Calculated properties

PET-OMat-S (machine-learned potential) predicts that In4NP2As (Pm) ((100) in-plane biaxial strain of -3%) has a strain energy E_s of 19.04 meV per atom and a mean in-plane normal stress in the tension-positive convention of -4.352 GPa.
PBEsol predicts that Hf2Sn (P6_3/mmc) has an elastic stiffness c33 of 254.4 GPa, an elastic stiffness c44 of 46.85 GPa, a Poisson's ratio ν_H in the Hill approximation of 0.294, a v_L (polycrystal) of 3.981 km s⁻¹, a polycrystalline shear wave velocity of 2.149 km s⁻¹ and a Debye temperature from elastic constants of 259.5 K.
GFN1-xTB (tight binding) gives TaSi3CGe3 (P3m1) a bulk modulus B_0 of 91 GPa.
PBEsol+DMFT predicts that BaFeGeO6 (P312) has a maximum long-time d-shell magnetic moment in the paramagnetic phase of 2.223 Bohr magnetons and a largest instantaneous d-shell magnetic moment of 2.697 Bohr magnetons.